PbHg3Te4 [Amm2] / vdW-DF / density of electronic states g(E) within roughly 0.2 eV on either side of the Fermi level: 0.259 states/eV per atom
full-Heusler YPd2Bi / r2SCAN / calculated energy gap: 0.00 eV
AgAu2AsS4 [Pmn21] / r2SCAN / crystallographic density D_x: 6.290 g cm⁻³ / mean NN distance: 2.269 Å / unit cell dimension a: 7.882 Å / length of lattice vector b: 7.145 Å / unit-cell parameter c: 6.610 Å / mean distance between the gold site and the 4 closest atoms: 2.666 Å
ZrSe2 [P4/nmm] / PBEsol / formation energy from the elements: -1.12 eV atom⁻¹